Compound, Symmetry, Theory, Remark, net spin moment [μ_B/atom]
Sn2 Ti3 V1, "P-6m2, no. 187", r²SCAN, -, 0.00
Al3 Ni1 Ta2, "P6_3/mmc, no. 194", GGA-PBE, -, 0.00
La1 P1 Se3 Th1, "P2_1/m, no. 11", r2SCAN+rVV10, -, 0.00
Cd1 Na1 Rb1 Te2, "I-4m2, no. 119", r²SCAN, -, 0.00
Mg2Ru5Sn2Sb, R-3m, r²SCAN, -, 0.00
Br3 Cs1 Mo1, "C2/c, no. 15", r2SCAN+U, -, 0.00
TiTaO4, Cmmm, r2SCAN+U, -, 0.00
Ba5 H2 O9, "P1, no. 1", r²SCAN, -, 0.00
alpha-zirconium nitride iodide, "Pmmn, no. 59", r2SCAN+D4, -, 0.00
ScGaN2, P3m1, r²SCAN, -, 0.00
B1 Lu1 Si1, "P-6m2, no. 187", r²SCAN, -, 0.00
Co2 Ge2 Ti1 W1, "I-42d, no. 122", r²SCAN, -, 0.00
La2 O11 Ti4, "C2/m, no. 12", r2SCAN+U, -, 0.00
Mo1 O4 Y1, "I4_1/a, no. 88", r2SCANh, -, 0.00
CsAuO, I4/mmm, GGA-PBE, -, 0.00
V2Ru4SiAs, P4/mmm, r²SCAN, -, 0.00
Ba2 Cd3 Mg14, "R-3m, no. 166", r²SCAN, -, 0.00
Cs3 Li2 Mn3 Se6, "F222, no. 22", r²SCAN, the magnetic order is undecided, 1.00
scheelite-type yttrium orthovanadate, -, r²SCAN, -, 0.00
Ba2 Hf1 O6 Sn1, "Fm-3m, no. 225", HSEsol, -, 0.00
Mn3GaN (manganese gallium nitride), "P4/mmm, no. 123", r²SCAN, -, 0.00
NaSnN, P63mc, vdW-DF3-opt2, -, 0.00
Li1 N1 Ni1, "P2_1/c, no. 14", r2SCAN+rVV10, the magnetic order is undecided, 0.00
Br1 Ca2 Cl1 F2, "P4mm, no. 99", r2SCAN+rVV10, -, 0.00